First-principles data

Compound  Case  Method  Remark  Result
polar orthorhombic (Pca21) HfO2 with Ni on 6.25% of the cation sites and compensating vacancies on 3.12% of the O sites  stress-free, one quasi-random Hf30Ni2O62 cell, uniform polarization reversal with the polar and spacer layers swapping roles  r2SCAN+rVV10  another path to the same state is lower  volume per cation at the transition state 35.30 Å^3; calculated Eg (at the transition state) 1.89 eV
Ca/Si co-substituted wurtzite Al0.67Sc0.33N with cation-site fractions of 4.17% Ca and 4.17% Si  zero stress, single Al28Sc16Si2Ca2N48 SQS, lowest-energy unconstrained switching path found, 48 f.u. reversed  r2SCAN+rVV10  -  volume per cation at the transition state 23.81 Å^3; c/a ratio at the saddle point 1.539; calculated Eg (at the transition state) 3.00 eV
Zn/Zr co-substituted wurtzite GaN with cation-site fractions of 16.7% Zn and 16.7% Zr  zero stress, single Ga32Zn8Zr8N48 SQS, lowest-energy unconstrained switching path found, 48 f.u. reversed  r2SCAN+rVV10  -  volume per cation at the transition state 24.60 Å^3; c/a ratio at the saddle point 1.611; calculated Eg (at the transition state) 1.78 eV
polar orthorhombic (Pca21) Hf0.5Zr0.5O2 with Y on 6.25% of the cation sites and compensating vacancies on 1.56% of the O sites  in-plane cell vectors of the polar phase's (001) plane scaled by +1% biaxial strain, own orientation of lowest energy, one special quasi-random Hf15Zr15Y2O63 cell  r2SCAN+rVV10  -  volume per cation site 34.13 Å^3; mean in-plane stress (tensile positive) 2.4 GPa
Mg/V co-substituted wurtzite AlN with cation-site fractions of 16.7% Mg and 8.33% V  no applied stress, one quasirandom Al36Mg8V4N48 supercell, single-domain homogeneous reversal by way of the h-BN-type structure  r2SCAN+rVV10  -  volume per cation at the transition state 20.33 Å^3; c/a ratio at the saddle point 1.301; calculated Eg (at the transition state) 0.32 eV
Lu/Nb co-substituted Pca2₁ ZrO2 (Lu on 3.12% of cation sites, Nb on 3.12% of cation sites)  σ = 0, single SQS configuration, Zr30LuNbO64  r2SCAN+rVV10  -  volume per cation site 33.90 Å^3; avg. polar displacement of anions vs. ideal fluorite lattice sites 0.287 Å
antipolar Pbca-ZrO2 with 3.12% of the host cations replaced by tin  σ = 0, single SQS configuration, Zr31SnO64  r2SCAN+rVV10  -  volume per cation site 33.61 Å^3
polar orthorhombic (Pca21) Hf0.25Zr0.75O2 with uncompensated vacancies on 4.69% of the O sites  stress-free, one quasi-random Zr24Hf8O61 cell, lowest unconstrained path found for polarization reversal in 32 formula units  r2SCAN+rVV10  the saddle is unconfirmed  volume per cation at the transition state 33.52 Å^3; calculated Eg (at the transition state) 1.27 eV
polar orthorhombic (Pca21) Hf0.5Zr0.5O2 with Zn on 3.12% of the cation sites and compensating vacancies on 1.56% of the O sites  (001) film, +2% biaxial strain, one Zr16Hf15ZnO63 SQS  r2SCAN+rVV10  -  volume per cation site 34.48 Å^3; avg. polar displacement of anions vs. ideal fluorite lattice sites 0.248 Å; mean in-plane stress (tensile positive) 7.9 GPa
Ca-Hf co-doped h-BN-like GaN (8.33% Ca, 8.33% Hf of cation sites), constrained to be planar  σ = 0, single SQS configuration, Ga40Ca4Hf4N48  r2SCAN+rVV10  -  volume per cation site 23.35 Å^3; c/a 1.372
wurtzite AlN with B on 8.33% of the cation sites  (0001) film at -1% biaxial strain, one quasi-random Al44B4N48 cell, uniform polarization reversal through the layered hexagonal structure  r2SCAN+rVV10  -  volume per cation at the transition state 18.51 Å^3; c/a ratio at the saddle point 1.536; calculated Eg (at the transition state) 4.32 eV
t-phase (P42/nmc) HfO2 with Ta dopants on 12.5% and compensating vacancies on 3.12% of the cation sublattice  σ = 0, single SQS configuration, Hf27Ta4O64  r2SCAN+rVV10  the tetragonal cell is distorted, and is tetragonal only on average  volume per cation site 32.98 Å^3
hexagonal wurtzite GaN containing scandium on 50% of cation sites, arranged as whole columns along [0001]  Ga24Sc24N48 supercell, zero stress  r2SCAN+rVV10  -  volume per cation site 25.33 Å^3; c/a 1.519; average internal structural parameter u 0.3967
non-polar Pbcn phase of HfO2 with 6.25% of the cations replaced by Ce  in-plane cell vectors of the polar phase's (001) plane scaled by 0% biaxial strain, own orientation of lowest energy, one special quasi-random Hf30Ce2O64 cell  r2SCAN+rVV10  -  volume per cation site 37.18 Å^3; mean in-plane stress (tensile positive) 4.6 GPa
wurtzite GaN with Gd on 16.7% of the cation sites  (0001) film at +3% biaxial strain, one quasi-random Ga40Gd8N48 cell, lowest unconstrained path found for polarization reversal in 48 formula units  r2SCAN+rVV10  4f levels left out  volume per cation at the transition state 25.79 Å^3; c/a ratio at the saddle point 1.530; calculated Eg (at the transition state) 1.69 eV
Hf0.5Zr0.5O2:Ti (Pca2₁, Ti on 6.25% of cation sites)  in-plane cell vectors of the polar phase's (001) plane scaled by -2% biaxial strain, own orientation of lowest energy, one special quasi-random Hf15Zr15Ti2O64 cell  r2SCAN+rVV10  -  volume per cation site 33.22 Å^3; mean in-plane stress (tensile positive) -0.3 GPa
Pca2_1 ZrO2:(Al,Gd) with 3.12% Al and 3.12% Gd on the cation sublattice and 1.56% charge-compensating V_O on the O sublattice  σ = 0, single SQS configuration, Zr30AlGdO63  r2SCAN+rVV10  -  volume per cation site 34.15 Å^3; avg. polar displacement of anions vs. ideal fluorite lattice sites 0.250 Å
polar orthorhombic (Pca21) HfO2 with Sr on 3.12% of the cation sites and compensating vacancies on 1.56% of the O sites  (111) film, -3% biaxial strain, one Hf31SrO63 SQS  r2SCAN+rVV10  -  volume per cation site 32.18 Å^3; avg. polar displacement of anions vs. ideal fluorite lattice sites 0.302 Å; mean in-plane stress (tensile positive) -13.4 GPa
antipolar orthorhombic (Pbca) Hf0.5Zr0.5O2  clamped to the polar phase's (001) plane at +1% biaxial strain, in its own lowest orientation, one quasi-random Hf16Zr16O64 cell  r2SCAN+rVV10  -  volume per cation site 33.58 Å^3; mean in-plane stress (tensile positive) 3.7 GPa
polar orthorhombic (Pca21) ZrO2 with Al on 6.25% of the cation sites and compensating vacancies on 1.56% of the O sites  clamped to the polar phase's (001) plane at +3% biaxial strain, in its own lowest orientation, one quasi-random Zr30Al2O63 cell  r2SCAN+rVV10  -  volume per cation site 34.83 Å^3; mean in-plane stress (tensile positive) 7.8 GPa
polar orthorhombic (Pca21) Hf0.5Zr0.5O2 with Er on 6.25% of the cation sites and compensating vacancies on 1.56% of the O sites  (001) film, -2% biaxial strain, one Hf15Zr15Er2O63 SQS  r2SCAN+rVV10  -  volume per cation site 32.94 Å^3; avg. polar displacement of anions vs. ideal fluorite lattice sites 0.285 Å; mean in-plane stress (tensile positive) -9.7 GPa
polar orthorhombic (Pca21) Hf0.5Zr0.5O2 with La on 6.25% of the cation sites and compensating vacancies on 1.56% of the O sites  (001) film at -2% biaxial strain, one quasi-random Hf15Zr15La2O63 cell, uniform polarization reversal with the polar and spacer layers swapping roles  r2SCAN+rVV10  -  volume per cation at the transition state 33.25 Å^3; calculated Eg (at the transition state) 4.03 eV
Pca2_1 ZrO2:(Y,Ga) with 6.25% Y and 6.25% Ga on the cation sublattice and 3.12% charge-compensating V_O on the O sublattice  zero stress, single Zr28Y2Ga2O62 SQS, lowest-energy unconstrained switching path found, 32 f.u. reversed  r2SCAN+rVV10  -  volume per cation at the transition state 33.90 Å^3; calculated Eg (at the transition state) 3.74 eV
polar orthorhombic (Pca21) ZrO2 with Ba on 3.12% of the cation sites and compensating vacancies on 1.56% of the O sites  (001) film at +2% biaxial strain, one quasi-random Zr31BaO63 cell  r2SCAN+rVV10  -  volume per cation site 35.20 Å^3; avg. polar displacement of anions vs. ideal fluorite lattice sites 0.261 Å; mean in-plane stress (tensile positive) 7.3 GPa
Gd-doped wurtzite AlN with Gd on 8.33% of cation sites  (0001) film, +2% biaxial strain, Al44Gd4N48 SQS cell, homogeneous polarization switching via the h-BN-like structure  r2SCAN+rVV10  4f levels left out  volume per cation at the transition state 20.09 Å^3; c/a ratio at the saddle point 1.374; calculated Eg (at the transition state) 2.88 eV
polar orthorhombic (Pca21) Hf0.5Zr0.5O2 with V on 12.5% of the cation sites and N on 6.25% of the anion sites  0 GPa, one Hf14Zr14V4O60N4 quasirandom supercell, spatially uniform +P to −P switching, tetragonal pathway  r2SCAN+rVV10  the tetragonal structure is distorted  volume per cation at the transition state 33.55 Å^3; calculated Eg (at the transition state) 2.23 eV
wurtzite Al0.75Sc0.25N with Ge on 6.25% of the cation sites and compensating vacancies on 2.08% of the cation sites  stress-free, one quasi-random Al32Sc12Ge3N48 cell, lowest unconstrained path found for polarization reversal in 48 formula units  r2SCAN+rVV10  -  volume per cation at the transition state 22.56 Å^3; c/a ratio at the saddle point 1.507; calculated Eg (at the transition state) 3.04 eV
polar orthorhombic (Pca21) HfO2 with Ba on 3.12% of the cation sites and compensating vacancies on 1.56% of the O sites  in-plane cell vectors of the polar phase's (111) plane scaled by -3% biaxial strain, own orientation of lowest energy, one special quasi-random Hf31BaO63 cell  r2SCAN+rVV10  -  volume per cation site 32.20 Å^3; mean in-plane stress (tensile positive) -13.6 GPa
polar orthorhombic (Pca21) ZrO2 with Sr on 3.12% of the cation sites and compensating vacancies on 1.56% of the O sites  Zr31SrO63 SQS (one configuration), (001) film strained biaxially by -2%, collective polarization reversal, o-t-o path  r2SCAN+rVV10  -  volume per cation at the transition state 33.26 Å^3; calculated Eg (at the transition state) 4.16 eV
polar orthorhombic (Pca21) ZrO2 with Sc on 6.25% of the cation sites and compensating vacancies on 1.56% of the O sites  0 GPa, one Zr30Sc2O63 quasirandom supercell, spatially uniform +P to −P switching, cross-plane oxygen motion through Pbcm  r2SCAN+rVV10  -  volume per cation at the transition state 33.17 Å^3; calculated Eg (at the transition state) 3.68 eV
polar orthorhombic (Pca21) HfO2 with Ca on 3.12% of the cation sites, compensating vacancies on 1.56% of the O sites and uncompensated vacancies on 1.56% of the O sites  stress-free, one quasi-random Hf31CaO62 cell  r2SCAN+rVV10  -  volume per cation site 33.18 Å^3; avg. polar displacement of anions vs. ideal fluorite lattice sites 0.279 Å
Pca2_1 ZrO2:(Gd,Sc) with 3.12% Gd and 3.12% Sc on the cation sublattice and 1.56% charge-compensating V_O on the O sublattice  0 GPa, one Zr30GdScO63 quasirandom supercell, spatially uniform +P to −P switching, tetragonal pathway  r2SCAN+rVV10  4f levels left out  volume per cation at the transition state 34.12 Å^3; calculated Eg (at the transition state) 4.09 eV